{"formula": "tetragonal La5OsSe4", "sg": "No. 87", "xc": "PET-OMat-S (machine-learned potential)", "C44 [GPa]": 21.81, "Hill-averaged Poisson ratio": 0.280, "v_L (polycrystal) [km s⁻¹]": 3.796, "aggregate shear-wave velocity V_S [km s⁻¹]": 2.098, "Debye temperature (elastic) [K]": 227.3}